diamond cubic Si (space group Fd-3m), interstitial Nb, net spin 3 μB at charge +2 and 2 μB at charge +1 by HSE (remark: such values missed their lab check) -> Franck–Condon energy EFC in final charge state +2, from the ground-state geometry of initial charge state +1 0.08 eV, Huang–Rhys factor S for relaxation in charge state +2 from the geometry of charge state +1 2.8, effective harmonic phonon energy of the q = +2 potential energy curve in the +2/+1 configuration coordinate diagram 28 meV, Franck–Condon energy EFC in final charge state +1, from the ground-state geometry of initial charge state +2 0.08 eV, Huang–Rhys factor S for relaxation in charge state +1 from the geometry of charge state +2 2.7, effective harmonic phonon energy of the q = +1 potential energy curve in the +2/+1 configuration coordinate diagram 29 meV
O2 adsorbed on Ru/Si-terminated CsCl-type RuSi(110) precovered with 13.4 O per nm², A = 0.97 nm² by optB88-vdW//rev-vdW-DF2 (remark: the same calculation in rev-vdW-DF2 missed its lab check on clean surfaces; the surface itself rearranges; the layer rearranges into a higher form than its reference, and a lower one may exist; an adsorbed state may be short-lived; it may split as it lands; the layer has a lower arrangement that the search missed; may include a further rebuilding of the surface) -> ΔE_ads (negative for stable adsorption) -2.59 eV
Ag (space group Fm3̄m, No. 225), platinum replacing silver at the intrinsic stacking fault on the (111) plane by r²SCAN (VASP) -> net atomic charge of Pt from Bader analysis, site nearest the fault plane -0.5 e, distance from Pt on the site closest to the fault plane to its nearest Ag neighbor 2.882 Å, distance of the Pt atom from its nominal position when occupying the site nearest the fault plane 0.00 Å, platinum Bader net charge away from the fault (bulk-like site) -0.5 e, smallest platinum–silver separation well away from the fault 2.878 Å, off-center displacement of Pt far from the fault 0.00 Å
gaseous BCl2(SMe), name: dichloro(methanethiolato)borane by ωB97X-D3(BJ) -> zero-point energy 1.267 eV, lowest harmonic vibrational frequency 110 cm-1, max. harmonic vib. freq. 3192 cm-1
amorphous Ga-Zn-O with Ga:Zn = 1:2, O atom (neighbours Ga at 1.87 Å (which has 4 O), Ga at 1.95 Å (6 O), Zn at 2.06 Å (4 O), Zn at 2.08 Å (4 O); 3.28 Å from the defect) at an O vacancy (charge +1; the missing O was bonded to 2 Ga and 1 Zn; nearest metals Zn at 1.8 Å, Ga at 1.9 Å, Ga at 2.3 Å, Zn at 2.8 Å and Ga at 3.4 Å) by LAK on r²SCAN geometries (remark: a learned potential made the glass; it may ionize in a larger cell; this form is never the stable one in HSE06) -> Ns↑ − Ns↓ in the atom's PAW sphere 0.004 electrons, p-orbital spin population in the atom's PAW sphere 0.034 electrons
Br in place of one Al atom 2.4 Å below the Al(111) surface, Br relaxes off the site by RPBE on rescaled rev-vdW-DF2 geometries (remark: the same calculation in rev-vdW-DF2 missed its lab check on pure metals; a whole plane shifted sideways, so it may depend on the slab's size) -> substitution energy of Br for Al (Br referenced to gas-phase HBr minus ½ H₂, Al to solid Al) 2.09 eV, impurity segregation energy, E(this site) − E(same site type 4.7 Å deep) -0.38 eV
(Zn, Nb)-codoped GaN in the rocksalt structure (33.3% and 16.7% of cation sites, respectively), zero pressure, one Ga₂₄Zn₁₆Nb₈N₄₈ SQS by DFT-LDA (remark: not checked against measurements) -> unit-cell parameter a 4.265 Å
lutetium and niobium co-doped ZrO₂, monoclinic P21/c polymorph, 3.12% and 3.12% of cation sites respectively, zero pressure, one Zr₃₀LuNbO₆₄ SQS by DFT-LDA (remark: not checked against measurements) -> pseudocubic lattice parameter, shortest axis 5.084 Å, median of the three pseudocubic lattice parameters 5.181 Å, longest pseudocubic lattice constant 5.237 Å
low-density amorphous InGaZnO₄ (4.75 g/cm³), O vacancy holding one H (charge 0; as H on metal; the missing O was bonded to 2 In and 1 Ga; nearest metals Ga at 1.6 Å, In at 2.3 Å, In at 3.2 Å, Ga at 3.3 Å and In at 3.6 Å) by HSE06 on r²SCAN geometries (remark: not checked against measurements; a learned potential made the glass; this form is never the stable one in HSE06) -> standard deviation of the complete electron paramagnetic resonance line shape from hyperfine coupling to indium, gallium and hydrogen nuclei 841.3 mT, square root of the second central moment of the full EPR spectrum due to In, Ga and H hyperfine interactions without the nucleus contributing most 32.5 mT, PR_spin (fraction of cell, ≈170 atoms) 0.021
HfO₂ (monoclinic, (010) orientation) between TiN(001) electrode layers, N atom (bonded to 4 Ti at 1.95 to 2.12 Å; 2.2 Å from the defect's centre; in the electrode's outer plane) at a Ti vacancy (in the electrode's outer plane) in a stack by r²SCAN ΔSCF (remark: atoms' shifts narrowly missed their lab check; one small model of the interface; the stack has a lower, rebuilt form) -> EB(N 1s, with defect) − EB(N 1s, same atom without defect) -0.67 eV
S impurity at the hcp Ru (101̄2)[12̄10] symmetric tilt GB, substitutional (Ru replaced), solute loading 5.84 atoms per nm² by PBEsol + Landauer transport (remark: the same calculation in r2SCAN missed its lab check on pure metals' clean boundaries; may not be converged) -> segregation-induced change in GB specific resistance -0.061 fΩ m², RA product 0.483 fΩ m², average reflection probability R 45.5 %, conductance per area from the Landauer formula 0.9437 ×10¹⁵ S/m²
Si–O bond cleavage in Si(OSiH₃)(OH)₂-OSiH₃ (a cluster model of SiO₂) by HF in aqueous solution, no further explicit waters, etchant at 1 mol/L, associative path by ωB97M-V/SMD//B3LYP-D4 (remark: this method missed its lab check) -> ΔG‡(25 °C, largest rise from reactants or any earlier minimum) 98.6 kJ/mol, log10(k_Eyring/s⁻¹) per bond at 25 °C with 1 mol/L etchant -4.5, log_10 of the second-order transition-state theory rate constant per bond in M⁻¹ s⁻¹ (25 °C, dilute limit) -4.5